Simulation summary

cubic Ag2 I6 Mn1 (Fm-3m) / optB86b-vdW / average DOS within approximately ±0.2 eV of the Fermi level: 0.405 states/eV per atom / spin polarization near the Fermi level: 17.38 % / highest spin moment of any atom: 3.186 μ_B
Ir2CuAl4 (R-3m) / BLYP / average DOS within approximately ±0.2 eV of the Fermi level: 0.259 states/eV per atom
Hf4Nb4Mo (I4/mmm), +2.4% uniaxial strain along [100] / optPBE-vdW / computed band gap: 0.00 eV
monoclinic Al3 Co1 Cu2 Li1 Sc1 Ta1 (Pm), (001)-plane biaxial strain: +1.6% / r2SCAN meta-GGA / average DOS within approximately ±0.2 eV of the Fermi level: 0.654 states/eV per atom / energy difference ΔE with respect to the unstrained lattice: 3.267 meV/atom / mean biaxial stress (tension positive): 2.043 GPa